{"compound": "NaCl-type SnSe", "system": "(110) slab, 10.5 Å film", "method": "SCAN", "remark": "doubtful", "work function Φ [eV]": 4.21, "measured": "SnSe (Pnma): work function = 3.9 eV"}
{"compound": "Ge₂Si", "space_group": "No. 156", "system": "(112̄0) slab, 4.0 Å film, hydrogen-capped", "method": "HSE06@PBE", "calculated minimum direct band gap [eV]": 2.805}
{"compound": "CoNiB", "space_group": "Ima2", "system": "Fe substituting for Ni, 1 in 8", "method": "r2SCAN", "a [angstrom]": 4.178, "b-axis lattice constant [angstrom]": 4.979, "c-axis lattice parameter [angstrom]": 4.987, "average of the 15 shortest interatomic distances from the doping site [angstrom]": 2.464, "per-atom volume change ΔV/V0 [%]": 0.651}
{"compound": "SrSi₂", "space_group": "No. 212", "system": "(001) slab, 9.7 Å film", "method": "PET-OMat-S (machine-learned potential)", "specific surface energy [J/m2]": 0.70}
{"compound": "SbGaSe2S", "space_group": "Pm", "method": "PBE+D3(BJ)", "mean interatomic distance between sulfur and its 3 nearest neighbouring atoms [angstrom]": 2.529}
{"compound": "Tl₂PbSnTe₄", "system": "thin film exposing the (100) face, about 7 Å thick ({0001} on the underlying hexagonal axes), with Cs for the outermost Tl", "method": "PBE", "calculated electronic band gap [eV]": 0.00}
{"compound": "ZnSnN₂", "space_group": "No. 187", "system": "(112̄0) slab, 3.7 Å film", "method": "PET-OMAD-S (machine-learned potential)", "specific surface energy [J/m2]": 1.07}
{"compound": "Li₄Na₂HgPb", "space_group": "No. 123", "method": "r2SCAN", "near-Fermi-level density of states (DOS, window half-width ≈ 0.4 eV) [states/eV per atom]": 0.373}